Q: What does ωB97M-V//r2SCAN+rVV10 give for the reaction NH3(g) → NH2* + H* (dissociative adsorption; NH2 goes to the B atom and H to the N atom) at two bonded surface atoms (bare B and bare N) on clean GaN(10-10) (1.32 nm² cell) (remark: r2SCAN+rVV10 missed its lab check on barriers; a higher saddle may lie on the way)?
A: The relative energy of the transition state (zero = separated reactants) is 0.17 eV and the reverse barrier is 1.40 eV.